DFT results

Q: What does HSE06 give for the point defect Hg<sub>Al</sub> in α-aluminium oxide in R-3c (charge 0, spin 1/2, about C1 symmetry, nucleus: O with 3 Al at 1.82 to 1.94 Å and 1 Hg at 2.08 Å, 3.0 Å from the atom with the most spin)?
A: The principal ¹⁷O hyperfine value (smallest in size) is 3.72 MHz, the principal ¹⁷O hyperfine value (middle in size) is 3.79 MHz, the principal ¹⁷O hyperfine value (largest in size) is -43.6 MHz and the core-polarization part of the isotropic ¹⁷O hyperfine coupling is 12.9 MHz.

Q: What does HSE06 give for the point defect Cr<sub>In</sub> in cubic indium sesquioxide (charge +2, spin 1/2, on the In site with 6 O at a mean 2.19 Å, about C2 symmetry, nucleus: O with 1 Cr at 1.73 Å and 2 In at 2.38 to 2.49 Å, 1.73 Å from the atom with the most spin, mean of 2 alike)?
A: The principal ¹⁷O hyperfine value (smallest in size) is 8.48 MHz, the principal ¹⁷O hyperfine value (middle in size) is -8.79 MHz, the principal ¹⁷O hyperfine value (largest in size) is 23.4 MHz and the core-polarization part of the isotropic ¹⁷O hyperfine coupling is -14.5 MHz.

Task: estimate the HSE06 result for the point defect Ir<sub>Ti</sub> in tetragonal strontium titanium oxide (charge +1, spin 1, about C1 symmetry, nucleus: O with 1 Ti at 1.94 Å, 1 Ir at 1.98 Å and 2 Sr at 2.72 to 2.74 Å, 1.98 Å from the atom with the most spin) (remark: some of the distortion may be the host's own).
Answer: principal ¹⁷O hyperfine value (smallest in size) 2.67 MHz, principal ¹⁷O hyperfine value (middle in size) 3.44 MHz, principal ¹⁷O hyperfine value (largest in size) -8.37 MHz and core-polarization part of the isotropic ¹⁷O hyperfine coupling 2.44 MHz

Q: What does HSE06 give for B on Si's site next to a vacancy of O in HfSiO4 in I41/amd (charge +2, spin 1/2, about Cs symmetry, nucleus: O with 1 B at 1.41 Å and 1 Hf at 2.25 Å, with the most spin)?
A: The principal ¹⁷O hyperfine value (smallest in size) is 61.1 MHz, the principal ¹⁷O hyperfine value (middle in size) is 64.9 MHz, the principal ¹⁷O hyperfine value (largest in size) is -294 MHz and the core-polarization part of the isotropic ¹⁷O hyperfine coupling is 101 MHz.

Task: estimate the HSE06 result for the S<sub>O</sub>–V<sub>Zn</sub> center in zinc monoxide (ZnO) (charge +1, spin 1/2, about C1 symmetry, nucleus: O with 1 S at 1.63 Å and 2 Zn at 2.09 to 2.14 Å, 1.63 Å from the atom with the most spin).
Answer: principal ¹⁷O hyperfine value (smallest in size) 5.28 MHz, principal ¹⁷O hyperfine value (middle in size) 7.30 MHz, principal ¹⁷O hyperfine value (largest in size) -42.7 MHz and core-polarization part of the isotropic ¹⁷O hyperfine coupling 12.7 MHz

Task: estimate the HSE06 result for the C<sub>O</sub>–Ga<sub>Zr</sub> center in m-zirconium oxide (charge +2, spin 1/2, on the O site with 3 Zr at a mean 2.09 Å, about C1 symmetry, nucleus: O with 1 Ga at 1.93 Å and 3 Zr at 2.14 to 2.29 Å, 3.07 Å from the atom with the most spin).
Answer: principal ¹⁷O hyperfine value (smallest in size) -8.83 MHz, principal ¹⁷O hyperfine value (middle in size) -8.87 MHz, principal ¹⁷O hyperfine value (largest in size) -15.9 MHz and core-polarization part of the isotropic ¹⁷O hyperfine coupling 1.69 MHz

Task: estimate the HSE06 result for the point defect Tc<sub>Ti</sub> in rutile (titanium(IV) oxide) (charge +1, spin 1, about C2 symmetry, nucleus: O with 2 Ti at 1.94 Å and 1 Tc at 2.04 Å, 2.04 Å from the atom with the most spin).
Answer: principal ¹⁷O hyperfine value (smallest in size) -2.37 MHz, principal ¹⁷O hyperfine value (middle in size) 2.72 MHz, principal ¹⁷O hyperfine value (largest in size) 3.39 MHz and core-polarization part of the isotropic ¹⁷O hyperfine coupling 0.66 MHz

Q: What does HSE06 give for F on O's site next to N on O's site in cubic Y2O3 in Ia-3 (charge +1, spin 1/2, about C1 symmetry, nucleus: O with 4 Y at 2.26 to 2.30 Å, 2.95 Å from the atom with the most spin)?
A: The principal ¹⁷O hyperfine value (smallest in size) is -0.68 MHz, the principal ¹⁷O hyperfine value (middle in size) is -0.77 MHz, the principal ¹⁷O hyperfine value (largest in size) is -11.9 MHz and the core-polarization part of the isotropic ¹⁷O hyperfine coupling is 2.88 MHz.

Q: What does HSE06 give for the Y<sub>Hf</sub>–Li<sub>i</sub> center in monoclinic hafnium dioxide (charge +1, spin 1/2, about C1 symmetry, nucleus: O with 2 Hf at 2.01 to 2.09 Å and 1 Y at 2.16 Å, 2.9 Å from the atom with the most spin) (remark: a lower, rearranged state exists)?
A: The principal ¹⁷O hyperfine value (smallest in size) is 0.14 MHz, the principal ¹⁷O hyperfine value (middle in size) is 0.29 MHz, the principal ¹⁷O hyperfine value (largest in size) is -12.7 MHz and the core-polarization part of the isotropic ¹⁷O hyperfine coupling is 3.47 MHz.

Q: What does HSE06 give for the Ga<sub>Si</sub>–S<sub>O</sub> center in alpha-quartz silicon(IV) oxide (charge +2, spin 1/2, about C1 symmetry, nucleus: O with 1 Si at 1.62 Å and 1 Ga at 1.75 Å, 2.78 Å from the atom with the most spin)?
A: The principal ¹⁷O hyperfine value (smallest in size) is -13.0 MHz, the principal ¹⁷O hyperfine value (middle in size) is -13.1 MHz, the principal ¹⁷O hyperfine value (largest in size) is -32.0 MHz and the core-polarization part of the isotropic ¹⁷O hyperfine coupling is 4.83 MHz.

Q: What does HSE06 give for N on O's site next to Na on Mg's site in MgO in Fm-3m (charge 0, spin 1, about C2v symmetry, nucleus: O with 5 Mg at 2.02 to 2.12 Å and 1 Na at 2.22 Å, 3.08 Å from the atom with the most spin, mean of 4 alike)?
A: The principal ¹⁷O hyperfine value (smallest in size) is 0.65 MHz, the principal ¹⁷O hyperfine value (middle in size) is 0.67 MHz, the principal ¹⁷O hyperfine value (largest in size) is -5.99 MHz and the core-polarization part of the isotropic ¹⁷O hyperfine coupling is 1.62 MHz.

Task: estimate the HSE06 result for the C<sub>O</sub>–W<sub>Hf</sub> center in hafnium zirconate (HfZrO<sub>4</sub>) in Pc (polar orthorhombic phase, Hf and Zr in alternate (001) planes, charge +1, spin 1/2, on the O site with 2 Hf and 1 Zr at a mean 2.11 Å, about C1 symmetry, nucleus: O with 1 Hf at 2.14 Å, 2 Zr at 2.17 to 2.30 Å, 1 W at 2.18 Å and 1 O at 2.44 Å, 2.59 Å from the atom with the most spin) (remark: this charge is never the stable one).
Answer: principal ¹⁷O hyperfine value (smallest in size) -20.5 MHz, principal ¹⁷O hyperfine value (middle in size) -21.0 MHz, principal ¹⁷O hyperfine value (largest in size) -53.9 MHz and core-polarization part of the isotropic ¹⁷O hyperfine coupling 8.37 MHz

Q: What does HSE06 give for the Li<sub>Al</sub>–O<sub>N</sub> center in aluminium nitride (AlN) (charge 0, spin 1/2, about Cs symmetry, nucleus: O with 3 Al at 1.86 to 1.88 Å and 1 Li at 2.03 Å, part of the defect, 3.42 Å from the atom with the most spin)?
A: The principal ¹⁷O hyperfine value (smallest in size) is 0.51 MHz, the principal ¹⁷O hyperfine value (middle in size) is 0.55 MHz, the principal ¹⁷O hyperfine value (largest in size) is -1.39 MHz and the core-polarization part of the isotropic ¹⁷O hyperfine coupling is 0.34 MHz.

Q: What does HSE06 give for the Fe<sub>Ga</sub>–In<sub>Ga</sub> center in beta-gallia (charge +1, spin 2, on the Ga site with 6 O at a mean 2.00 Å and the Ga site with 6 O at a mean 2.00 Å, about C1 symmetry, nucleus: O with 1 Fe at 1.85 Å and 2 Ga at 1.88 to 2.01 Å, 1.85 Å from the atom with the most spin) (remark: the ground state is unsure)?
A: The principal ¹⁷O hyperfine value (smallest in size) is -2.86 MHz, the principal ¹⁷O hyperfine value (middle in size) is -8.69 MHz, the principal ¹⁷O hyperfine value (largest in size) is -15.3 MHz and the core-polarization part of the isotropic ¹⁷O hyperfine coupling is 1.47 MHz.

Task: estimate the HSE06 result for O on C's site next to O on C's site in C in Fd-3m (charge +1, spin 1/2, about Cs symmetry, nucleus: O with 2 C at 1.40 Å, part of the defect, 2.03 Å from the atom with the most spin).
Answer: principal ¹⁷O hyperfine value (smallest in size) -199 MHz, principal ¹⁷O hyperfine value (middle in size) -200 MHz, principal ¹⁷O hyperfine value (largest in size) -244 MHz and core-polarization part of the isotropic ¹⁷O hyperfine coupling 8.69 MHz

Q: What does HSE06 give for the Ge<sub>La</sub>–Ge<sub>La</sub> center in hexagonal lanthanum(III) oxide (charge +1, spin 1/2, about C1 symmetry, nucleus: O with 1 Ge at 1.87 Å and 5 La at 2.76 to 3.03 Å, 1.87 Å from the atom with the most spin) (remark: this charge is never the stable one)?
A: The principal ¹⁷O hyperfine value (smallest in size) is -26.4 MHz, the principal ¹⁷O hyperfine value (middle in size) is -26.5 MHz, the principal ¹⁷O hyperfine value (largest in size) is -93.1 MHz and the core-polarization part of the isotropic ¹⁷O hyperfine coupling is 18.3 MHz.

Q: What does HSE06 give for a vacancy of Ge next to a vacancy of O in α-quartz GeO2 in P3121 (charge +1, spin 1/2, about C1 symmetry, nucleus: O with 1 O at 1.45 Å and 1 Ge at 1.81 Å, part of the defect, 2.82 Å from the atom with the most spin)?
A: The principal ¹⁷O hyperfine value (smallest in size) is -4.80 MHz, the principal ¹⁷O hyperfine value (middle in size) is -4.89 MHz, the principal ¹⁷O hyperfine value (largest in size) is -13.5 MHz and the core-polarization part of the isotropic ¹⁷O hyperfine coupling is 2.14 MHz.

Q: What does HSE06 give for the Li<sub>Ga</sub>–O<sub>N</sub> center in gallium mononitride (GaN) (charge 0, spin 1/2, about Cs symmetry, nucleus: O with 3 Ga at 1.95 to 1.97 Å and 1 Li at 2.01 Å, part of the defect, 3.49 Å from the atom with the most spin)?
A: The principal ¹⁷O hyperfine value (smallest in size) is 0.67 MHz, the principal ¹⁷O hyperfine value (middle in size) is 0.69 MHz, the principal ¹⁷O hyperfine value (largest in size) is -1.36 MHz and the core-polarization part of the isotropic ¹⁷O hyperfine coupling is 0.42 MHz.